Q: What does LAK give for ordered Cs0.5K0.5PbBr3 (Amm2, no. 38) (remark: doubtful: it includes the strain energy of another functional's geometry)?
A: The formation energy referenced to the Amm2 phases of CsPbBr3 and KPbBr3 is 3.899 meV/atom.